Simulation summary

Q: What does hybrid DFT (HSE06) give for a Si self-interstitial in diamond cubic Si (charge +1, spin 1/2, about C3v symmetry, nucleus: Si with 5 Si at 2.35 to 2.47 Å, 2.41 Å from the atom with the most spin, mean of 3 alike) (remark: this charge is never the stable one)?
A: The local spin population from Voronoi analysis is 0.045 electrons, the PAW-sphere s spin population of the atom is 0.005 electrons, the integrated p spin density inside the atomic PAW sphere is 0.010 electrons and the atomic d spin population ρd (PAW sphere) is 0.003 electrons.

Task: estimate the DFT (r2SCAN) result for an In atom (neighbours O at 2.04, 2.13 and 2.26 Å; nearest metal Ga at 3.26 Å; 3.55 Å from the defect) with the most spin in its sphere at an O vacancy holding one H (charge 0; as H on metal; the missing O was bonded to 2 In, 1 Ga and 1 Zn; nearest metals Ga at 1.8 Å, Zn at 1.8 Å, In at 2.3 Å, In at 3.5 Å and In at 3.6 Å) in InGaZnO4 (amorphous, quench rate = 270 K/ps) (remark: not checked against measurements; a learned potential made the glass; this method's Ga and In couplings were 30 to 70% too small in two measured radicals; the isotropic part lacks core polarization; this form is never the stable one in HSE06).
Answer: isotropic hyperfine interaction with the indium-115 nucleus 4641 MHz, ¹¹⁵In hyperfine interaction along the principal axis of weakest coupling 4548 MHz, ¹¹⁵In hyperfine interaction along the principal axis of second-strongest coupling 4551 MHz and largest-magnitude eigenvalue of the In-115 hyperfine matrix 4823 MHz

Q: What does r²SCAN on r²SCAN+rVV10 geometries give for a C atom (in C10H9Ru; bonded to H, 2 C and Ru, and to Ru of the surface) of reacted RuCp2 (split into C10H9Ru (on Al and Ru) and H (on Ru)) on clean (110)-oriented RuAl surface (coverage 1.00 per nm²) (remark: other products may be lower)?
A: The ground-state q_Bader(C) is -0.23 e, the Bader charge on C in the core-hole state, including the charge of the hole is -1.25 e and the ΔN_Bader of the adsorbate (core-hole state minus ground state, overestimates charge transfer) is 0.82.

Task: estimate the HISS result for the H interstitial in diamond-cubic Ge [Fd-3m] (net spin 1 μB at charge 0 and 0 μB at charge -1, in a metastable form at charge 0) (remark: one charge is never the lowest (negative U); this method missed its lab check).
Answer: ε(-/0) − Ev 0.23 eV and Ec − ε(-/0) 0.83 eV

Q: What does RPBE//r²SCAN+rVV10 give for the reaction AlCl2* + F* + SiCl4(g) → AlCl3* + SiFCl3(g) at a top Al atom (originally bonded to 3 O and 3 F) on fluorinated (0001)-oriented alpha-phase Al2O3, fluorine areal density 15.3×10¹⁴ cm⁻² (1.37 nm² cell) (remark: not checked against measurements; a state may be metastable)?
A: The ΔE of ligand uptake is 1.13 eV.

Q: What does ωB97X-D3(BJ) give for the reactant complex of the gas-phase protolysis ZrCl4 + H2O2 → Zr(OOH)Cl3 + HCl (singlet)?
A: The d(H–Cl) for the bond formed by the reaction is 2.31 Å and the Mayer bond order of the new H–Cl bond made by the reaction is 0.07.

Task: estimate the optB88-vdW//rev-vdW-DF2 result for cyclo[C(CC)CHCHC(CH)CHCH]* + O* → cyclo[C(C)CHCHC(CC)CHCH]* + OH* on Ru(0001) (remark: not checked against measurements).
Answer: reaction energy with each species adsorbed separately 0.56 eV

Task: estimate the rev-vdW-DF2 result for Nb4N5 [I4/m] (remark: not checked against measurements).
Answer: ΔfG at T = 200 °C, harmonic, referenced to Nb(s) + N2(g) at p(N2) = 1 bar -0.954 eV per atom, ΔfG at T = 300 °C, harmonic, referenced to Nb(s) + N2(g) at p(N2) = 1 bar -0.902 eV per atom and ΔfG at T = 400 °C, harmonic, referenced to Nb(s) + N2(g) at p(N2) = 1 bar -0.851 eV per atom

Q: What does PBE0-D3(BJ)//ωB97X-D3(BJ) give for the gas-phase dissociative electron attachment e⁻ + Zn(SMe)2 → Zn(SMe)⁻ + SMe (remark: not checked against measurements)?
A: The thermodynamic energy threshold E_thr at 0 K is 1.62 eV.

Q: What does B2GP-PLYP-D3(BJ)//ωB97X-D3(BJ) give for gaseous SiF2Br2 (name: dibromodifluorosilane) (remark: not checked against measurements)?
A: The AEA is 0.86 eV and the vertical electron detachment energy of the anion is 2.82 eV.

Task: estimate the transition-state theory on optB88-vdW//r²SCAN+rVV10 result for the reaction O-H* + HfI4 → O-HfI3* + HI at a full inhibitor layer of ethanol (bound by EtOH + OH* → C2H5O* + H2O; 5.9 per nm²), less one molecule per cell, on amorphous HfO2 film surface with an areal OH density of 6.7/nm² (1.19 nm² cell, gas at 10 Pa) (remark: not checked against measurements; a lower path may exist; an unconfirmed saddle; one patch of a glass that a learned potential made; with estimated vibrations).
Answer: log10 of the surface reaction rate constant relative to the adsorbed state, k in s⁻¹, T = 250 °C -1.4

Task: estimate the scalar-relativistic MP2 result for an isolated pair of neutral Sc and Cu atoms (lowest electronic state found, relative to the separate atoms) (remark: not checked against measurements).
Answer: interaction energy at a separation of 0.6 Å 568.5 eV, interaction energy at a separation of 0.7 Å 315.4 eV, interaction energy at a separation of 0.8 Å 187.0 eV, interaction energy at a separation of 0.9 Å 115.5 eV, interaction energy at a separation of 1.6 Å 4.170 eV and interaction energy at a separation of 1.8 Å 1.158 eV